Simulation summary

crystal & symmetry & case & method & remark & result \\
\hline
PbZnSeTe & Pmm2 & in the CdZnSeTe lattice & PBE+D3(BJ) & - & average DOS within approximately ±0.2 eV of the Fermi level 0.236 states/eV per atom; mean Fermi velocity ⟨v$_F$⟩ 6.172 10⁵ m/s \\
scandium monoselenide & F-43m & - & PBE+D3(BJ) & - & average DOS within approximately ±0.2 eV of the Fermi level 0.664 states/eV per atom; mean Fermi velocity ⟨v$_F$⟩ 4.138 10⁵ m/s; ΔE (vs. P-3m1 phase) 282.4 meV/atom \\
ordered Ta$_{0.5}$Nb$_{0.5}$N & P-6m2 & (0001) in-plane biaxial strain of -3.6% & DFT (PBEsol) & - & average DOS within approximately ±0.2 eV of the Fermi level 0.061 states/eV per atom; ΔE vs. the undeformed cell 75.82 meV/atom; mean in-plane stress σ$_∥$ (positive = tensile) -33.16 GPa \\
potassium aluminum ruthenium oxide KAlRu$_2$O$_6$ & Imm2 & (001) in-plane biaxial strain of +1% & r2SCAN+rVV10 & doubtful: the average over energy may be far from the value at the Fermi level itself, and can even change the other way & average DOS within approximately ±0.2 eV of the Fermi level 0.594 states/eV per atom \\
CoAu2AgSn4 & P2/m & -0.5% uniaxial strain along [010] & DFT (PBEsol) & - & average DOS within approximately ±0.2 eV of the Fermi level 0.532 states/eV per atom; near-E$_F$ spin polarization -7.22 %; largest local spin magnetic moment μ$_{spin}$ 0.329 μB; ΔE vs. the undeformed cell 0.112 meV/atom; axial stress under uniaxial loading (tensile positive) -0.349 GPa \\
Al$_3$B$_2$As$_3$Sb$_2$ & R3m & external pressure of 4 GPa & r2SCAN meta-GGA & - & average DOS within approximately ±0.2 eV of the Fermi level 0.056 states/eV per atom \\
ruthenium nickel silicide Ru$_2$NiSi$_6$ & I4/mmm & - & DFT (PBE) & - & average DOS within approximately ±0.2 eV of the Fermi level 0.447 states/eV per atom \\
MoSeTe & - & sheet, +3% biaxial strain in its plane & RPBE & doubtful & average DOS within approximately ±0.2 eV of the Fermi level 0.234 states/eV per atom \\